Relaxed structures from a DFT study of interstitial Si at the Si core of the 90° Shockley partial in SiC (F-43m)

They can include metastable forms and reference structures, such as a clean host or a free molecule. Learned potentials proposed many of the starting structures, and made any amorphous part.

The defect in the dipole's cell (C288Si289), relaxed in r2SCAN with forces of up to 0.21 eV/Å left:
577
Lattice="15.0888 -15.1411 0.0158 16.9147 15.1411 -0.0209 0 0 12.3218" pbc="T T T"
C 15.697 -12.925 0.012
Si 17.442 -12.279 0.02
C 12.05 -10.414 0.012
C 17.388 -10.394 0.013
Si 13.83 -9.774 0.012
Si 19.14 -9.737 0.014
C 8.441 -7.878 0.018
C 13.82 -7.88 0.007
C 19.134 -7.868 0.008
Si 20.904 -7.258 0.006
Si 10.236 -7.234 0.007
Si 15.603 -7.25 0.006
C 20.927 -5.386 0.006
Si 22.699 -4.789 0.022
Si 6.594 -4.703 0.009
C 22.753 -2.904 0.021
C 27.841 -2.92 0.006
C 6.511 -2.808 0.007
Si 2.864 -2.199 0.012
C 2.59 -0.31 0.021
C 27.264 2.158 0.006
C 5.854 2.256 0.018
Si 29.036 2.831 -0.005
Si 7.566 2.922 0.017
C 18.16 4.736 -0.003
C 23.55 4.684 0.028
C 7.579 4.77 -0.006
C 12.872 4.764 0.002
Si 25.35 5.333 0.005
Si 9.348 5.374 -0.002
Si 14.638 5.379 -0.001
Si 19.954 5.355 0.003
C 9.339 7.229 0.002
C 14.637 7.255 0.004
C 19.967 7.254 0.001
Si 11.104 7.846 0.02
Si 16.402 7.887 -0.002
Si 21.755 7.886 0.007
C 11.079 9.708 0.046
C 16.36 9.774 -0.005
C 21.726 9.789 -0.002
Si 12.824 10.351 0.004
Si 18.123 10.407 -0.007
C 18.023 12.297 -0.015
Si 14.464 12.906 -0.018
Si 8.311 -2.163 0.068
Si 5.973 0.366 0.087
Si 23.544 2.757 0.064
Si 24.521 -2.326 0.168
C 7.666 -0.37 0.482
C 25.055 -0.502 0.604
C 26.587 -0.496 1.316
C 13.044 -12.935 1.548
C 20.021 -10.36 1.547
C 11.127 -7.884 1.548
C 16.488 -7.882 1.547
C 21.774 -7.883 1.546
Si 12.926 -7.25 1.547
Si 18.257 -7.246 1.548
C 18.291 -5.368 1.542
C 7.546 -5.299 1.549
C 12.963 -5.349 1.541
Si 20.065 -4.752 1.545
Si 9.367 -4.679 1.534
Si 14.771 -4.727 1.539
C 20.151 -2.87 1.535
C 9.415 -2.755 1.512
C 14.884 -2.838 1.533
Si 11.322 -2.159 1.511
Si 16.7 -2.203 1.529
C 22.177 -0.383 1.486
C 11.668 -0.284 1.518
C 16.951 -0.316 1.511
Si 13.485 0.336 1.524
Si 18.772 0.313 1.489
Si 30.163 0.312 1.511
C 3.237 2.235 1.546
C 13.652 2.223 1.534
C 18.97 2.201 1.522
Si 20.8 2.805 1.529
Si 4.957 2.918 1.543
Si 10.205 2.915 1.542
Si 15.438 2.852 1.533
C 15.5 4.738 1.538
C 20.85 4.711 1.541
C 26.242 4.668 1.539
C 10.219 4.772 1.544
Si 6.688 5.407 1.53
Si 11.992 5.374 1.545
Si 17.28 5.368 1.537
C 17.29 7.259 1.539
C 22.667 7.252 1.55
Si 13.748 7.87 1.545
Si 19.07 7.888 1.539
C 13.711 9.747 1.548
C 19.034 9.784 1.536
Si 15.459 10.393 1.536
Si 20.812 10.424 1.537
C 15.364 12.28 1.523
Si 17.101 12.929 1.524
C 16.877 14.822 1.518
Si 14.803 -12.292 1.554
C 14.733 -10.404 1.552
Si 11.127 -9.801 1.553
Si 16.498 -9.766 1.553
Si 23.546 -7.295 1.553
Si 7.543 -7.233 1.56
C 23.541 -5.449 1.559
Si 25.29 -4.841 1.624
C 3.804 -2.823 1.56
Si 21.925 -2.273 1.55
Si 26.962 -2.331 1.554
Si 5.575 -2.14 1.57
C 5.166 -0.261 1.62
Si 3.395 0.344 1.575
C 8.426 2.348 1.574
Si 26.265 2.729 1.552
Si 22.655 5.328 1.567
C 11.987 7.237 1.556
C 25.262 -2.998 1.713
C 24.385 2.107 1.654
Si 23.921 0.232 1.866
Si 8.157 0.554 1.935
C 19.556 -0.336 3.047
C 29.27 -0.337 3.011
Si 21.346 0.268 3.014
Si 27.395 0.264 2.963
C 15.7 -12.923 3.096
Si 17.445 -12.277 3.102
C 12.047 -10.422 3.09
C 17.387 -10.396 3.096
Si 13.828 -9.779 3.09
Si 19.139 -9.751 3.096
C 8.441 -7.885 3.097
C 13.82 -7.885 3.086
C 19.128 -7.883 3.09
Si 15.604 -7.252 3.086
Si 20.891 -7.269 3.089
Si 10.237 -7.238 3.09
C 15.644 -5.364 3.079
C 20.902 -5.415 3.086
C 10.26 -5.315 3.084
Si 22.668 -4.845 3.092
Si 12.082 -4.705 3.081
Si 17.43 -4.732 3.08
Si 6.649 -4.642 3.093
C 22.677 -3.021 3.087
C 27.844 -2.905 3.101
C 12.166 -2.803 3.075
C 17.539 -2.847 3.071
C 6.64 -2.659 3.092
Si 2.849 -2.198 3.092
Si 14.03 -2.193 3.07
Si 19.328 -2.223 3.072
Si 8.607 -2.134 3.087
C 2.579 -0.306 3.105
C 9.181 -0.303 3.148
C 14.299 -0.31 3.066
Si 0.792 0.325 3.082
Si 16.115 0.325 3.06
Si 10.908 0.365 3.083
Si 5.982 0.526 3.135
C 11.028 2.242 3.073
C 16.297 2.213 3.067
C 21.664 2.157 3.092
C 27.239 2.163 3.065
C 5.81 2.376 3.096
Si 18.097 2.842 3.065
Si 29.025 2.82 3.062
Si 12.809 2.86 3.076
Si 7.55 3.015 3.088
C 12.852 4.737 3.083
C 18.165 4.737 3.074
C 23.547 4.681 3.128
C 7.571 4.841 3.083
Si 25.351 5.327 3.087
Si 9.347 5.405 3.081
Si 14.626 5.364 3.079
Si 19.961 5.358 3.08
C 14.63 7.245 3.083
C 9.34 7.254 3.084
C 19.978 7.265 3.079
Si 11.109 7.847 3.101
Si 16.397 7.882 3.079
Si 21.771 7.903 3.085
C 11.09 9.698 3.128
C 16.356 9.77 3.076
C 21.759 9.83 3.077
Si 12.825 10.357 3.093
Si 18.118 10.404 3.073
C 18.014 12.294 3.066
Si 14.459 12.916 3.056
Si 23.533 2.757 3.183
Si 24.356 -2.349 3.265
C 23.848 -0.515 3.727
C 22.31 -0.503 4.4
Si 8.189 0.505 4.439
C 26.732 -0.381 4.549
C 13.028 -12.937 4.625
Si 14.795 -12.296 4.632
C 14.727 -10.406 4.633
C 20.022 -10.353 4.649
Si 11.147 -9.784 4.632
Si 16.495 -9.768 4.634
C 11.14 -7.88 4.627
C 16.485 -7.884 4.629
C 21.772 -7.866 4.637
Si 23.546 -7.28 4.642
Si 7.543 -7.236 4.638
Si 12.933 -7.248 4.625
Si 18.254 -7.249 4.629
C 12.972 -5.352 4.616
C 18.285 -5.373 4.624
C 23.543 -5.428 4.646
C 7.548 -5.303 4.633
Si 20.059 -4.766 4.625
Si 9.371 -4.682 4.638
Si 14.775 -4.727 4.618
C 20.138 -2.894 4.617
C 3.805 -2.822 4.623
C 14.889 -2.839 4.607
Si 21.907 -2.329 4.609
Si 26.957 -2.273 4.632
Si 11.324 -2.155 4.641
Si 16.703 -2.201 4.609
Si 5.576 -2.145 4.622
C 11.679 -0.273 4.637
C 16.951 -0.317 4.598
Si 3.415 0.344 4.633
Si 13.495 0.339 4.619
Si 18.752 0.316 4.59
Si 30.136 0.31 4.573
C 3.244 2.236 4.63
C 13.662 2.225 4.61
C 18.958 2.206 4.609
C 8.429 2.33 4.599
Si 20.781 2.82 4.617
Si 26.335 2.806 4.638
Si 4.961 2.924 4.644
Si 10.209 2.915 4.607
Si 15.444 2.851 4.608
C 15.503 4.739 4.616
C 20.844 4.721 4.625
C 26.278 4.709 4.623
C 10.215 4.772 4.614
Si 22.649 5.34 4.648
Si 6.687 5.425 4.627
Si 11.992 5.373 4.625
Si 17.283 5.368 4.616
C 11.987 7.236 4.637
C 17.292 7.259 4.618
C 22.664 7.258 4.63
Si 13.749 7.867 4.625
Si 19.072 7.887 4.619
C 13.713 9.741 4.627
C 19.036 9.784 4.613
Si 15.458 10.395 4.615
Si 20.813 10.423 4.614
C 15.361 12.284 4.602
Si 17.098 12.931 4.603
C 16.864 14.823 4.589
Si 25.3 -4.826 4.683
C 25.276 -2.976 4.739
C 9.414 -2.757 4.655
C 5.197 -0.265 4.651
C 24.556 2.14 4.74
Si 24.986 0.258 4.953
C 7.761 -0.316 6.022
Si 21.519 0.259 6.043
C 12.21 -2.828 6.147
Si 8.319 -2.176 6.121
Si 19.339 -2.219 6.148
C 14.345 -0.313 6.135
C 19.645 -0.338 6.092
C 29.353 -0.339 6.13
Si 16.128 0.326 6.135
Si 27.561 0.263 6.084
C 16.297 2.216 6.149
C 21.695 2.158 6.134
C 11.103 2.356 6.141
Si 18.094 2.846 6.149
Si 12.854 2.907 6.149
Si 7.579 2.952 6.145
C 18.023 12.3 6.145
Si 14.465 12.907 6.144
C 15.699 -12.925 6.173
Si 17.443 -12.279 6.179
C 12.05 -10.415 6.176
C 17.388 -10.394 6.177
Si 13.83 -9.775 6.175
Si 19.139 -9.733 6.178
C 8.442 -7.885 6.178
C 13.82 -7.881 6.169
C 19.132 -7.865 6.173
Si 20.902 -7.252 6.178
Si 10.242 -7.25 6.168
Si 15.604 -7.25 6.168
C 15.644 -5.362 6.162
C 20.926 -5.381 6.174
C 10.278 -5.346 6.157
Si 22.698 -4.787 6.185
Si 6.596 -4.706 6.172
Si 12.094 -4.719 6.157
Si 17.43 -4.73 6.162
C 22.752 -2.903 6.184
C 27.842 -2.918 6.168
C 6.514 -2.811 6.163
C 17.542 -2.843 6.152
Si 2.865 -2.199 6.169
Si 14.05 -2.195 6.15
C 2.605 -0.309 6.175
Si 0.795 0.324 6.157
Si 6.015 0.371 6.186
Si 10.995 0.499 6.198
C 27.263 2.157 6.168
C 5.866 2.265 6.168
Si 23.544 2.756 6.224
Si 29.036 2.831 6.158
C 18.162 4.737 6.157
C 23.55 4.682 6.189
C 7.576 4.797 6.152
C 12.878 4.771 6.162
Si 25.35 5.33 6.166
Si 9.347 5.391 6.155
Si 14.642 5.383 6.159
Si 19.955 5.355 6.163
C 9.34 7.242 6.161
C 14.639 7.259 6.164
C 19.967 7.255 6.162
Si 11.106 7.853 6.18
Si 16.403 7.889 6.159
Si 21.755 7.885 6.167
C 11.08 9.713 6.207
C 16.361 9.776 6.156
C 21.726 9.788 6.157
Si 12.825 10.354 6.166
Si 18.124 10.409 6.153
Si 24.521 -2.325 6.33
C 25.054 -0.502 6.766
Si 8.911 0.505 7.167
C 26.586 -0.496 7.478
C 9.411 -2.778 7.609
C 22.174 -0.382 7.647
Si 18.781 0.314 7.649
C 8.48 2.295 7.63
C 13.047 -12.935 7.711
Si 14.805 -12.293 7.715
C 14.733 -10.404 7.714
C 20.025 -10.364 7.708
Si 11.127 -9.802 7.717
Si 16.498 -9.766 7.716
C 11.128 -7.887 7.714
C 16.487 -7.882 7.71
C 21.778 -7.895 7.717
Si 12.926 -7.252 7.71
Si 23.546 -7.297 7.717
Si 7.543 -7.237 7.72
Si 18.256 -7.245 7.712
C 23.54 -5.451 7.722
C 12.966 -5.353 7.705
C 18.29 -5.366 7.705
C 7.546 -5.309 7.706
Si 20.064 -4.751 7.711
Si 9.367 -4.688 7.671
Si 14.773 -4.727 7.701
C 20.149 -2.868 7.699
C 3.809 -2.821 7.715
C 14.89 -2.838 7.694
Si 21.924 -2.272 7.713
Si 26.961 -2.331 7.715
Si 5.588 -2.162 7.719
Si 16.705 -2.2 7.691
Si 11.348 -2.148 7.661
C 5.255 -0.273 7.738
C 11.818 -0.287 7.669
C 16.969 -0.315 7.668
Si 3.433 0.342 7.711
Si 13.557 0.334 7.679
Si 30.168 0.313 7.674
C 3.247 2.23 7.701
C 13.672 2.228 7.689
C 18.974 2.202 7.683
Si 26.264 2.728 7.714
Si 20.802 2.806 7.691
Si 4.964 2.915 7.691
Si 15.449 2.856 7.692
Si 10.228 2.95 7.677
C 15.506 4.742 7.698
C 20.851 4.711 7.702
C 26.242 4.667 7.702
C 10.228 4.795 7.699
Si 22.655 5.328 7.728
Si 6.697 5.388 7.696
Si 12.001 5.385 7.702
Si 17.284 5.371 7.698
C 11.991 7.244 7.716
C 17.293 7.262 7.7
C 22.666 7.25 7.71
Si 13.751 7.874 7.706
Si 19.072 7.89 7.701
C 13.713 9.75 7.709
C 19.036 9.786 7.696
Si 15.461 10.396 7.697
Si 20.814 10.423 7.696
C 15.368 12.282 7.685
Si 17.105 12.931 7.685
C 16.888 14.823 7.68
Si 25.29 -4.841 7.786
C 24.384 2.107 7.816
C 25.261 -2.999 7.875
Si 23.92 0.232 8.028
C 9.272 -0.329 8.76
Si 27.396 0.264 9.124
C 13.819 -7.884 9.249
Si 15.602 -7.251 9.249
C 15.643 -5.363 9.243
C 20.903 -5.421 9.25
C 10.256 -5.296 9.243
Si 12.081 -4.7 9.24
Si 17.429 -4.73 9.243
Si 6.648 -4.647 9.247
C 22.676 -3.023 9.249
C 12.171 -2.803 9.233
C 17.537 -2.845 9.235
C 6.635 -2.678 9.235
Si 14.04 -2.186 9.23
Si 19.327 -2.22 9.235
Si 8.61 -2.123 9.174
C 14.358 -0.309 9.225
C 19.556 -0.333 9.213
C 29.272 -0.337 9.171
Si 0.812 0.325 9.238
Si 16.143 0.325 9.223
Si 21.345 0.27 9.178
Si 10.965 0.362 9.162
C 16.305 2.215 9.229
C 27.239 2.163 9.226
C 11.038 2.251 9.212
C 5.802 2.35 9.248
Si 18.101 2.844 9.228
Si 29.025 2.821 9.224
Si 7.581 2.877 9.199
Si 12.821 2.866 9.227
C 7.593 4.746 9.236
C 12.858 4.742 9.24
C 18.167 4.738 9.236
Si 25.351 5.329 9.249
Si 9.348 5.387 9.238
Si 14.631 5.368 9.238
Si 19.962 5.359 9.241
C 9.336 7.239 9.246
C 14.632 7.248 9.244
C 19.978 7.265 9.24
Si 16.4 7.885 9.24
Si 21.77 7.902 9.246
C 16.359 9.772 9.237
C 21.758 9.826 9.237
Si 18.122 10.406 9.235
C 18.022 12.297 9.227
Si 14.46 12.915 9.217
C 15.707 -12.925 9.256
Si 17.453 -12.283 9.262
C 12.046 -10.421 9.254
C 17.39 -10.401 9.256
Si 13.828 -9.778 9.252
Si 19.142 -9.757 9.256
C 8.441 -7.883 9.259
C 19.129 -7.888 9.252
Si 20.894 -7.278 9.253
Si 10.234 -7.227 9.252
Si 22.668 -4.849 9.255
C 27.844 -2.906 9.262
Si 2.862 -2.201 9.252
C 2.621 -0.305 9.257
Si 5.902 0.498 9.293
C 21.664 2.158 9.255
Si 23.533 2.758 9.345
C 23.547 4.682 9.289
Si 11.107 7.842 9.262
C 11.088 9.694 9.29
Si 12.824 10.356 9.254
Si 24.356 -2.351 9.427
Si 8.055 0.382 9.794
C 23.847 -0.517 9.889
C 22.309 -0.504 10.563
C 26.732 -0.383 10.709
C 11.72 -0.27 10.738
Si 13.522 0.344 10.748
Si 30.14 0.309 10.731
C 16.872 14.823 10.743
C 13.031 -12.938 10.785
Si 14.797 -12.297 10.792
C 14.729 -10.407 10.793
C 20.027 -10.366 10.807
Si 11.145 -9.778 10.794
Si 16.496 -9.769 10.794
C 11.137 -7.87 10.79
C 16.485 -7.885 10.789
C 21.78 -7.897 10.791
Si 18.253 -7.25 10.789
Si 23.547 -7.293 10.803
Si 7.543 -7.231 10.799
Si 12.931 -7.243 10.787
C 18.285 -5.374 10.784
C 23.543 -5.438 10.807
C 7.546 -5.295 10.793
C 12.968 -5.346 10.779
Si 20.058 -4.767 10.785
Si 25.299 -4.831 10.845
Si 14.772 -4.725 10.78
Si 9.357 -4.644 10.792
C 20.137 -2.894 10.778
C 3.812 -2.823 10.786
C 14.885 -2.836 10.774
C 9.388 -2.674 10.813
Si 21.906 -2.329 10.77
Si 26.956 -2.275 10.792
Si 5.591 -2.153 10.781
Si 16.701 -2.199 10.774
Si 11.322 -2.14 10.786
C 5.215 -0.272 10.841
C 16.952 -0.315 10.773
Si 3.417 0.339 10.818
Si 18.752 0.318 10.759
C 3.246 2.23 10.794
C 8.466 2.21 10.808
C 13.661 2.229 10.768
C 18.958 2.208 10.773
Si 20.781 2.821 10.779
Si 26.335 2.808 10.799
Si 4.964 2.914 10.804
Si 10.231 2.908 10.76
Si 15.444 2.853 10.767
C 15.503 4.741 10.777
C 20.844 4.722 10.786
C 26.277 4.712 10.784
C 10.216 4.76 10.774
Si 22.649 5.342 10.809
Si 6.7 5.383 10.775
Si 11.993 5.368 10.784
Si 17.284 5.369 10.777
C 11.986 7.231 10.798
C 17.293 7.26 10.779
C 22.665 7.261 10.791
Si 13.749 7.866 10.786
Si 19.072 7.887 10.78
C 13.713 9.739 10.787
C 19.037 9.784 10.775
Si 15.459 10.394 10.776
Si 20.815 10.422 10.775
C 15.363 12.284 10.763
Si 17.101 12.93 10.763
C 25.276 -2.979 10.899
C 24.557 2.141 10.901
Si 24.986 0.258 11.113
Si 8.873 0.403 11.756
Si 21.519 0.259 12.206
Si 27.561 0.263 12.242
C 15.643 -5.362 12.322
C 10.264 -5.315 12.319
Si 12.087 -4.707 12.317
Si 17.43 -4.731 12.322
C 12.191 -2.814 12.31
C 17.54 -2.844 12.314
Si 14.037 -2.193 12.313
Si 19.338 -2.219 12.309
C 14.304 -0.309 12.306
C 19.644 -0.338 12.257
C 29.354 -0.341 12.287
Si 0.789 0.322 12.318
Si 16.107 0.328 12.303
Si 11.031 0.487 12.282
C 16.289 2.216 12.312
C 21.695 2.158 12.296
C 11.087 2.335 12.315
Si 18.09 2.845 12.311
Si 12.846 2.902 12.314
